ferroelectric orthorhombic hafnium dioxide, hydrogen–strontium complex (H_i–Sr_Hf), charge -1, C1 symmetry, local vibrational mode: the highest of 3, mainly a stretch of O-H by RPBE at r2SCAN's lattice (remark: the structure may be metastable in r2SCAN) -> harmonic frequency ω 3486 1/cm
Rh(100) + 7.0 N/nm² (adsorbed on the bare surface), removal of one surface atom as Rh(g), surface unit cell of 1.15 nm² by r2SCAN+rVV10 (remark: not checked against measurements; an upper bound; its electronic state is in doubt; r2SCAN+rVV10's magnetism here may be an artefact) -> E_removal (easiest site found, any ligands from the surface) 6.41 eV
hydroxylated wurtzite ZnO(10-10) (OH_t 3.0 nm⁻², OH_br 3.0 nm⁻², H2O 3.0 nm⁻²), surface Zn atom (bonded to 3 O, and to 3 F of the adsorbate; 1.5 Å below the adsorbate-free surface's top heavy atom) beside reacted MoF6 (turned into F6MoO (with O from the slab, on Zn)), adsorption density 0.75 nm⁻² by r2SCAN ΔSCF on r2SCAN+rVV10 geometries (remark: its lab check passed, but had no case like this; its calibration, in a metal, may not carry over; other products may be lower) -> binding energy E_b of the zinc 2p3/2 level with respect to the vacuum level of the surface without adsorbates (calibrated to one measured line) 1025.94 eV
periodic bulk crystal of SnF4 in I4/mmm, etch reaction SnF4(s) + 2 Htfac(g) → SnF2(tfac)2(g) + 2 HF(g) (tfac = trifluoroacetylacetonate) by ωB97M-V//r2SCAN+rVV10 (remark: only r2SCAN+rVV10 has a lab check's verdict) -> overall ΔE per removed atom 1.00 eV
otherwise H-covered Si(110), band of the symmetric Sn-H stretch of SnH3 bonded to Si (one mode per cell) at the reacting site after the step SnH4(g) → SnH3* + H* (at two bonded surface atoms (bare Si and bare Si)), 1.3 nm² cell by r2SCAN+rVV10 (remark: the product may have lower forms) -> avg. bond length (stretching bonds) 1.716 Å, Cartesian IFC between the bonded atoms in the bond direction 12.4 eV/Å²
AlN(10-10), with one NH2 on each top Al and one H on each top N, band of the bend of NH bonded to Al and Hf (mixed with the antisymmetric Al-N stretch of NH bonded to three Al; the lower in wavenumber of 2 such; one mode per cell) at the reacting site after the step N-H* + Hf(NEtMe)4 → N-Hf(NEtMe)3* + HNEtMe, 0.9 nm² cell by r2SCAN+rVV10 (remark: noisy force constants; the product may have lower forms) -> share of the assigned vibration in the band 25 %
bilayer of H-MoSeTe (Se-Mo-Te from the bottom) on H-MoSeTe (Te-Mo-Se from the bottom) in AbA CbC stacking, sites labeled bottom to top, uppercase for anions and lowercase for cations by optB86b-vdW (remark: not checked against measurements) -> rigid-layer shear mode frequency 15.1 1/cm, rigid-layer LBM frequency 25.4 1/cm
β-Si3N4(0001) with 6.0 NH2 and 6.0 NH per nm², band of the twist of NH2 bonded to Hf and Si (mixed with the wag of NH2 bonded to Hf and Si; 2 modes per cell) at the reacting site after the step N-H* + HfCl4 → N-HfCl3* + HCl, 1.5 nm² cell by r2SCAN+rVV10 (remark: the product may have lower forms) -> share of the assigned vibration in the band 67 %
formation of cyclo[C(CH3)CH2CH2CH2CH]* and H* from cyclo[C(CH3)CH2CH2CH2CH2]* on the Ir(100) facet by harmonic transition-state theory on rev-vdW-DF2 (remark: this method missed its lab check on barriers) -> log10 of the forward rate constant in s⁻¹ at 200 °C 11.0, log10 of the forward rate constant in s⁻¹ at 300 °C 11.3, log10 of the forward rate constant in s⁻¹ at 400 °C 11.6, base-10 logarithm of the per-site reverse rate constant in s⁻¹ at 300 °C and unit coverages 4.2
monoclinic zirconium oxide, copper incorporated on the zirconium sublattice (Cu_Zr), net charge -1 e by r2SCAN (remark: the ground state's spin is unsure) -> Bader atomic charge at a single O site (distance to defect centre: 1.8 Å) -1.14 e, 2-atom average QTAIM charge for the lower-valued of 2 kinds of O site 1.9 Å from the defect centre -1.21 e, q_Bader(O) for one atom 1.9 Å from the defect center (higher of 2 distinct values at this distance) -1.14 e, Bader atomic charge at a single O site (distance to defect centre: 2.9 Å) -1.23 e, Bader atomic charge at a single Zr site (distance to defect centre: 3.0 Å) 2.66 e, average Bader charge of 2 O atoms 3.0 Å from the defect center -1.30 e
amorphous gallium zinc oxide with an atomic Ga:Zn ratio of 1:2, Zn atom (bonded to 3 O; to 4 O without the defect; 3.34 Å from the defect) at an O vacancy holding one H (charge +1; as H on metal; the missing O was bonded to 1 Ga and 3 Zn; nearest metals Zn at 1.7 Å, Zn at 2.3 Å, Zn at 2.5 Å, Zn at 2.6 Å and Ga at 3.3 Å) by HSE06 on r2SCAN geometries (remark: such values missed their lab check; a learned potential made the glass; includes a lasting rearrangement of the glass) -> ⁶⁷Zn quadrupolar coupling constant C_Q 57.2 MHz
amorphous In-Ga-Zn-O (In:Ga:Zn = 2:3:1), Ga atom (bonded to 4 O; to 5 O without the defect; 3.02 Å from the defect) at interstitial H (charge +1; as a hydroxyl; nearest metals Ga at 2.4 Å, Ga at 2.6 Å, In at 2.7 Å, Ga at 2.8 Å and Ga at 3.0 Å) by HSE06 on r2SCAN geometries (remark: such values missed their lab check; a learned potential made the glass) -> C_Q (e²qQ/h) of ⁷¹Ga 10.6 MHz